First-principles data

Formula  System  Functional  Remark  Surface-modification-induced change in vacuum level relative to the electrostatic potential at the slab center [eV]
(2×1)-reconstructed Si(100) with one Cl on every dimer atom after Cl→F exchange of 1.7 per nm²  1.18 nm² cell  RPBE//r²SCAN+rVV10  r2SCAN+rVV10 missed its lab check on level shifts  0.11
α-cristobalite SiO2(101) with 4.9 single silanols per nm², after replacing 4.9 OH per nm² by F  1.63 nm² cell  r²SCAN+rVV10  -  1.08